Computed values

Q: What does DFT-r2SCAN give for Li3MgGa2 in P6_3/mmc, no. 194?
A: The 300 K resistivity of 8-nm-wide square nanowires from r2SCAN, corrected for spin-orbit interaction where applicable is 39.5 μΩ·cm, the τ_Drude (300 K, r2SCAN, SOC-corrected where applicable) is 7.1 fs, the ρ_ph(77 K) from Ziman's resistivity formula is 5.19 μΩ·cm, the plasma frequency (r2SCAN, with any SOC correction) is 4.79 eV, the relative increase in electron-phonon resistivity with temperature at 300 K in r²SCAN (spin-orbit correction included, if any) is 0.364 % per K and the maximum-to-minimum directional resistivity ratio from r2SCAN with any spin-orbit coupling correction is 1.09.

Task: estimate the DFT-r2SCAN result for Ca5YO6 in C2/m, no. 12.
Answer: 300 K resistivity of 8-nm-wide square nanowires from r2SCAN, corrected for spin-orbit interaction where applicable 53.9 μΩ·cm, Drude relaxation time at 300 K 18.4 fs, phonon contribution to the resistivity at 77 K from Ziman's formula with the r2SCAN functional and any spin-orbit coupling (SOC) correction 0.91 μΩ·cm, r2SCAN plasma frequency 3.44 eV, relative increase in electron-phonon resistivity with temperature at 300 K in r²SCAN (spin-orbit correction included, if any) 0.459 % per K and maximum-to-minimum directional resistivity ratio from r2SCAN with any spin-orbit coupling correction 1.07

Task: estimate the DFT-r2SCAN result for MgIn5S8 in F-43m, no. 216.
Answer: 300 K resistivity of 8-nm-wide square nanowires from r2SCAN, corrected for spin-orbit interaction where applicable 132.1 μΩ·cm, Drude relaxation time at 300 K 6.41 fs, phonon contribution to the resistivity at 77 K from Ziman's formula with the r2SCAN functional and any spin-orbit coupling (SOC) correction 15.06 μΩ·cm, r2SCAN plasma frequency 2.80 eV, relative increase in electron-phonon resistivity with temperature at 300 K in r²SCAN (spin-orbit correction included, if any) 0.368 % per K and maximum-to-minimum directional resistivity ratio from r2SCAN with any spin-orbit coupling correction 1.00

Task: estimate the DFT-r2SCAN result for SrCaCd in P4/nmm, no. 129.
Answer: 300 K resistivity of 8-nm-wide square nanowires from r2SCAN, corrected for spin-orbit interaction where applicable 29.6 μΩ·cm, τ_Drude (300 K, r2SCAN, SOC-corrected where applicable) 13.2 fs, phonon contribution to the resistivity at 77 K from Ziman's formula with the r2SCAN functional and any spin-orbit coupling (SOC) correction 4.63 μΩ·cm, plasma frequency (r2SCAN, with any SOC correction) 4.20 eV, relative increase in electron-phonon resistivity with temperature at 300 K in r²SCAN (spin-orbit correction included, if any) 0.342 % per K and maximum-to-minimum directional resistivity ratio from r2SCAN with any spin-orbit coupling correction 1.07

Q: What does DFT-r2SCAN give for Y4InN3 in P6_3/mmc, no. 194?
A: The 300 K resistivity of 8-nm-wide square nanowires from r2SCAN, corrected for spin-orbit interaction where applicable is 33.8 μΩ·cm, the τ_Drude (300 K, r2SCAN, SOC-corrected where applicable) is 12.7 fs, the phonon contribution to the resistivity at 77 K from Ziman's formula with the r2SCAN functional and any spin-orbit coupling (SOC) correction is 5.34 μΩ·cm, the plasma frequency (r2SCAN, with any SOC correction) is 3.65 eV, the temperature coefficient of resistivity (TCR) due to electron-phonon scattering at 300 K is 0.370 % per K and the maximum-to-minimum directional resistivity ratio from r2SCAN with any spin-orbit coupling correction is 22.38.

Task: estimate the DFT-r2SCAN result for Y2RuCd in P4/mmm, no. 123.
Answer: 300 K resistivity of 8-nm-wide square nanowires from r2SCAN, corrected for spin-orbit interaction where applicable 24.2 μΩ·cm, τ_Drude (300 K, r2SCAN, SOC-corrected where applicable) 10.7 fs, phonon contribution to the resistivity at 77 K from Ziman's formula with the r2SCAN functional and any spin-orbit coupling (SOC) correction 4.02 μΩ·cm, plasma frequency (r2SCAN, with any SOC correction) 4.78 eV, relative increase in electron-phonon resistivity with temperature at 300 K in r²SCAN (spin-orbit correction included, if any) 0.346 % per K and ratio of the resistivity along the least conductive direction to that along the most conductive 1.57

Q: What does DFT-r2SCAN give for D022 VNi3?
A: The 300 K resistivity of 8-nm-wide square nanowires from r2SCAN, corrected for spin-orbit interaction where applicable is 26.6 μΩ·cm, the τ_Drude (300 K, r2SCAN, SOC-corrected where applicable) is 23.6 fs, the phonon contribution to the resistivity at 77 K from Ziman's formula with the r2SCAN functional and any spin-orbit coupling (SOC) correction is 1.30 μΩ·cm, the plasma frequency (r2SCAN, with any SOC correction) is 3.90 eV, the temperature coefficient of resistivity (TCR) due to electron-phonon scattering at 300 K is 0.391 % per K and the maximum-to-minimum directional resistivity ratio from r2SCAN with any spin-orbit coupling correction is 1.08.

Task: estimate the DFT-r2SCAN result for Na3Ba2Cu2 in Cmmm.
Answer: 300 K resistivity of 8-nm-wide square nanowires from r2SCAN, corrected for spin-orbit interaction where applicable 54.0 μΩ·cm, τ_Drude (300 K, r2SCAN, SOC-corrected where applicable) 12.8 fs, phonon contribution to the resistivity at 77 K from Ziman's formula with the r2SCAN functional and any spin-orbit coupling (SOC) correction 9.82 μΩ·cm, plasma frequency (r2SCAN, with any SOC correction) 2.94 eV, relative increase in electron-phonon resistivity with temperature at 300 K in r²SCAN (spin-orbit correction included, if any) 0.341 % per K and ratio of the resistivity along the least conductive direction to that along the most conductive 1.29

Q: What does DFT-r2SCAN give for Sr2Ag3 in Cmcm, no. 63?
A: The 300 K resistivity of 8-nm-wide square nanowires from r2SCAN, corrected for spin-orbit interaction where applicable is 27.6 μΩ·cm, the τ_Drude (300 K, r2SCAN, SOC-corrected where applicable) is 16.8 fs, the ρ_ph(77 K) from Ziman's resistivity formula is 3.70 μΩ·cm, the plasma frequency (r2SCAN, with any SOC correction) is 4.21 eV, the relative increase in electron-phonon resistivity with temperature at 300 K in r²SCAN (spin-orbit correction included, if any) is 0.340 % per K and the maximum-to-minimum directional resistivity ratio from r2SCAN with any spin-orbit coupling correction is 1.84.

Task: estimate the DFT-r2SCAN result for 3R-CaSi2.
Answer: 300 K resistivity of 8-nm-wide square nanowires from r2SCAN, corrected for spin-orbit interaction where applicable 61.1 μΩ·cm, τ_Drude (300 K, r2SCAN, SOC-corrected where applicable) 27.7 fs, phonon contribution to the resistivity at 77 K from Ziman's formula with the r2SCAN functional and any spin-orbit coupling (SOC) correction 3.44 μΩ·cm, plasma frequency (r2SCAN, with any SOC correction) 2.08 eV, relative increase in electron-phonon resistivity with temperature at 300 K in r²SCAN (spin-orbit correction included, if any) 0.409 % per K and ratio of the resistivity along the least conductive direction to that along the most conductive 1.49

Task: estimate the DFT-r2SCAN result for rock-salt TiN in Fm-3m.
Answer: 300 K resistivity of 8-nm-wide square nanowires from r2SCAN, corrected for spin-orbit interaction where applicable 21.1 μΩ·cm, τ_Drude (300 K, r2SCAN, SOC-corrected where applicable) 4.8 fs, phonon contribution to the resistivity at 77 K from Ziman's formula with the r2SCAN functional and any spin-orbit coupling (SOC) correction 1.19 μΩ·cm, plasma frequency (r2SCAN, with any SOC correction) 7.86 eV, temperature coefficient of resistivity (TCR) due to electron-phonon scattering at 300 K 0.435 % per K and maximum-to-minimum directional resistivity ratio from r2SCAN with any spin-orbit coupling correction 1.00

Task: estimate the DFT-r2SCAN result for Na5Ca2 in R-3m, no. 166 (spin-orbit: if heavy).
Answer: 300 K resistivity of 8-nm-wide square nanowires from r2SCAN, corrected for spin-orbit interaction where applicable 23.2 μΩ·cm

Task: estimate the DFT-r2SCAN result for Ni3As2 in Ibam, no. 72.
Answer: 300 K resistivity of 8-nm-wide square nanowires from r2SCAN, corrected for spin-orbit interaction where applicable 28.6 μΩ·cm, τ_Drude (300 K, r2SCAN, SOC-corrected where applicable) 13.5 fs, phonon contribution to the resistivity at 77 K from Ziman's formula with the r2SCAN functional and any spin-orbit coupling (SOC) correction 3.27 μΩ·cm, plasma frequency (r2SCAN, with any SOC correction) 4.10 eV, relative increase in electron-phonon resistivity with temperature at 300 K in r²SCAN (spin-orbit correction included, if any) 0.364 % per K and maximum-to-minimum directional resistivity ratio from r2SCAN with any spin-orbit coupling correction 1.29

Task: estimate the DFT-r2SCAN result for CsCl-type ScRh.
Answer: 300 K resistivity of 8-nm-wide square nanowires from r2SCAN, corrected for spin-orbit interaction where applicable 22.6 μΩ·cm, τ_Drude (300 K, r2SCAN, SOC-corrected where applicable) 65.6 fs, phonon contribution to the resistivity at 77 K from Ziman's formula with the r2SCAN functional and any spin-orbit coupling (SOC) correction 0.52 μΩ·cm, plasma frequency (r2SCAN, with any SOC correction) 4.53 eV, relative increase in electron-phonon resistivity with temperature at 300 K in r²SCAN (spin-orbit correction included, if any) 0.370 % per K and maximum-to-minimum directional resistivity ratio from r2SCAN with any spin-orbit coupling correction 1.00

Q: What does DFT-r2SCAN give for Li4Zn3Ga in P-4m2, no. 115?
A: The 300 K resistivity of 8-nm-wide square nanowires from r2SCAN, corrected for spin-orbit interaction where applicable is 18.9 μΩ·cm, the τ_Drude (300 K, r2SCAN, SOC-corrected where applicable) is 11.6 fs, the phonon contribution to the resistivity at 77 K from Ziman's formula with the r2SCAN functional and any spin-orbit coupling (SOC) correction is 1.26 μΩ·cm, the plasma frequency (r2SCAN, with any SOC correction) is 6.97 eV, the relative increase in electron-phonon resistivity with temperature at 300 K in r²SCAN (spin-orbit correction included, if any) is 0.380 % per K and the maximum-to-minimum directional resistivity ratio from r2SCAN with any spin-orbit coupling correction is 1.29.

Q: What does DFT-r2SCAN give for ε-Ti2N in P42/mnm?
A: The 300 K resistivity of 8-nm-wide square nanowires from r2SCAN, corrected for spin-orbit interaction where applicable is 18.5 μΩ·cm, the τ_Drude (300 K, r2SCAN, SOC-corrected where applicable) is 13.7 fs, the phonon contribution to the resistivity at 77 K from Ziman's formula with the r2SCAN functional and any spin-orbit coupling (SOC) correction is 1.46 μΩ·cm, the plasma frequency (r2SCAN, with any SOC correction) is 3.95 eV, the relative increase in electron-phonon resistivity with temperature at 300 K in r²SCAN (spin-orbit correction included, if any) is 0.451 % per K and the maximum-to-minimum directional resistivity ratio from r2SCAN with any spin-orbit coupling correction is 2.90.

Task: estimate the DFT-r2SCAN result for Sc4Se3S in Cmmm, no. 65.
Answer: 300 K resistivity of 8-nm-wide square nanowires from r2SCAN, corrected for spin-orbit interaction where applicable 57.1 μΩ·cm, τ_Drude (300 K, r2SCAN, SOC-corrected where applicable) 6.6 fs, phonon contribution to the resistivity at 77 K from Ziman's formula with the r2SCAN functional and any spin-orbit coupling (SOC) correction 9.58 μΩ·cm, plasma frequency (r2SCAN, with any SOC correction) 3.58 eV, temperature coefficient of resistivity (TCR) due to electron-phonon scattering at 300 K 0.359 % per K and maximum-to-minimum directional resistivity ratio from r2SCAN with any spin-orbit coupling correction 1.84

Q: What does DFT-r2SCAN give for Na8Sr in I4/mmm, no. 139?
A: The 300 K resistivity of 8-nm-wide square nanowires from r2SCAN, corrected for spin-orbit interaction where applicable is 28.4 μΩ·cm, the τ_Drude (300 K, r2SCAN, SOC-corrected where applicable) is 28.7 fs, the phonon contribution to the resistivity at 77 K from Ziman's formula with the r2SCAN functional and any spin-orbit coupling (SOC) correction is 1.55 μΩ·cm, the plasma frequency (r2SCAN, with any SOC correction) is 4.78 eV, the relative increase in electron-phonon resistivity with temperature at 300 K in r²SCAN (spin-orbit correction included, if any) is 0.344 % per K and the ratio of the resistivity along the least conductive direction to that along the most conductive is 1.37.

Task: estimate the DFT-r2SCAN result for Ba5YO6 in C2/m, no. 12.
Answer: 300 K resistivity of 8-nm-wide square nanowires from r2SCAN, corrected for spin-orbit interaction where applicable 91.1 μΩ·cm, Drude relaxation time at 300 K 13.0 fs, phonon contribution to the resistivity at 77 K from Ziman's formula with the r2SCAN functional and any spin-orbit coupling (SOC) correction 7.97 μΩ·cm, r2SCAN plasma frequency 2.55 eV, relative increase in electron-phonon resistivity with temperature at 300 K in r²SCAN (spin-orbit correction included, if any) 0.382 % per K and maximum-to-minimum directional resistivity ratio from r2SCAN with any spin-orbit coupling correction 2.14

Q: What does DFT-r2SCAN give for Sr3Ga4Ge4 in C2/m, no. 12?
A: The 300 K resistivity of 8-nm-wide square nanowires from r2SCAN, corrected for spin-orbit interaction where applicable is 64.0 μΩ·cm, the τ_Drude (300 K, r2SCAN, SOC-corrected where applicable) is 8.9 fs, the phonon contribution to the resistivity at 77 K from Ziman's formula with the r2SCAN functional and any spin-orbit coupling (SOC) correction is 10.90 μΩ·cm, the plasma frequency (r2SCAN, with any SOC correction) is 3.16 eV, the relative increase in electron-phonon resistivity with temperature at 300 K in r²SCAN (spin-orbit correction included, if any) is 0.348 % per K and the maximum-to-minimum directional resistivity ratio from r2SCAN with any spin-orbit coupling correction is 3.30.

Task: estimate the DFT-r2SCAN result for Heusler ScPd2In.
Answer: 300 K resistivity of 8-nm-wide square nanowires from r2SCAN, corrected for spin-orbit interaction where applicable 26.0 μΩ·cm, τ_Drude (300 K, r2SCAN, SOC-corrected where applicable) 8.4 fs, phonon contribution to the resistivity at 77 K from Ziman's formula with the r2SCAN functional and any spin-orbit coupling (SOC) correction 3.58 μΩ·cm, plasma frequency (r2SCAN, with any SOC correction) 5.90 eV, relative increase in electron-phonon resistivity with temperature at 300 K in r²SCAN (spin-orbit correction included, if any) 0.344 % per K and maximum-to-minimum directional resistivity ratio from r2SCAN with any spin-orbit coupling correction 1.00

Q: What does DFT-r2SCAN give for Y2Rh3In in R-3m, no. 166 (spin-orbit: if heavy)?
A: The 300 K resistivity of 8-nm-wide square nanowires from r2SCAN, corrected for spin-orbit interaction where applicable is 34.5 μΩ·cm.

Task: estimate the DFT-r2SCAN result for Ca2CuNiN2 in Pmmm, no. 47.
Answer: 300 K resistivity of 8-nm-wide square nanowires from r2SCAN, corrected for spin-orbit interaction where applicable 3.7 μΩ·cm, τ_Drude (300 K, r2SCAN, SOC-corrected where applicable) 120.1 fs, phonon contribution to the resistivity at 77 K from Ziman's formula with the r2SCAN functional and any spin-orbit coupling (SOC) correction 0.30 μΩ·cm, plasma frequency (r2SCAN, with any SOC correction) 3.24 eV, relative increase in electron-phonon resistivity with temperature at 300 K in r²SCAN (spin-orbit correction included, if any) 0.451 % per K and maximum-to-minimum directional resistivity ratio from r2SCAN with any spin-orbit coupling correction 106.99

Task: estimate the DFT-r2SCAN result for LaY2Ge4 in Immm, no. 71.
Answer: 300 K resistivity of 8-nm-wide square nanowires from r2SCAN, corrected for spin-orbit interaction where applicable 53.1 μΩ·cm, τ_Drude (300 K, r2SCAN, SOC-corrected where applicable) 8.9 fs, phonon contribution to the resistivity at 77 K from Ziman's formula with the r2SCAN functional and any spin-orbit coupling (SOC) correction 9.78 μΩ·cm, r2SCAN plasma frequency 3.14 eV, relative increase in electron-phonon resistivity with temperature at 300 K in r²SCAN (spin-orbit correction included, if any) 0.355 % per K and maximum-to-minimum directional resistivity ratio from r2SCAN with any spin-orbit coupling correction 3.56